Calculated properties

At the r²SCAN level, trigonal Ca$_{3}$ZnGe$_{5}$O$_{14}$ (P321, no. 150) (remark: signs depend on the cell's orientation) shows a piezoelectric stress constant (e$_{11}$) of -0.11 C/m2 and a piezoelectric stress constant (e$_{14}$) of 0.13 C/m2.

At the r²SCAN level, orthorhombic Li$_{3}$AlF$_{6}$ (Pna2$_{1}$, no. 33) (remark: signs depend on the cell's orientation) shows a piezoelectric stress constant (e$_{15}$) of 0.03 C/m2, a piezoelectric stress constant (e$_{24}$) of -0.19 C/m2, a piezoelectric stress constant (e$_{31}$) of -0.07 C/m2, a piezoelectric stress constant (e$_{32}$) of -0.16 C/m2 and a piezoelectric stress constant (e$_{33}$) of -0.01 C/m2.